DFT results

Formula, Space group, Theory, Electron mean free path λ (300 K) [nm]
trigonal Ca2 N2 Y1, No. 164, "phonons alone in PBEsol, at 300 K", 47.8
NaCa3Zr4N8, R-3m, "phonons alone in PBEsol, at 300 K", 5.0
Laves phase KBi2, -, "phonons alone in PBEsol, at 300 K", 5.5
tetragonal O1 Rb5, No. 127, "phonons alone in PBEsol, at 300 K", 23.8
LiCa2C12As, P-3m1, "phonons alone in PBEsol, at 300 K", 26.6
orthorhombic B1 Nb1 Si1, No. 63, "phonons alone in PBEsol, at 300 K", 27.5
tetragonal Al5 Ga1 Sc2, No. 123, "phonons alone in PBEsol, at 300 K", 18.5
Ti3C2Cl, P-3m1, "phonons alone in PBEsol, at 300 K", 4.5